When a Zn atom (bonded to 4 O; 2.87 Å from the defect) at interstitial H (charge -1; as H on metal; nearest metals Ga at 1.6 Å, Zn at 2.9 Å, Ga at 3.2 Å, In at 3.2 Å and Ga at 3.3 Å) in a-InGaZnO<sub>4</sub> is calculated with r²SCAN (remark: such values missed their lab check; a learned potential made the glass; usually not the lowest form at this charge), the ⁶⁷Zn C_Q is 13.8 MHz and the quadrupolar asymmetry parameter η<sub>Q</sub> is 0.62. We ran HSE06 on r2SCAN geometries on a Zn atom (bonded to 4 O; 3.25 Å from the defect) at an O vacancy (charge +2; the missing O was bonded to 1 In, 1 Ga and 1 Zn; nearest metals Ga at 1.9 Å, In at 2.1 Å, Zn at 2.3 Å, Zn at 3.2 Å and Zn at 3.3 Å) in amorphous oxide with a metal composition of In:Ga:Zn = 1:1:4 (remark: such values missed their lab check; a learned potential made the glass; includes a lasting rearrangement of the glass) and found that its ⁶⁷Zn C_Q is 16.8 MHz.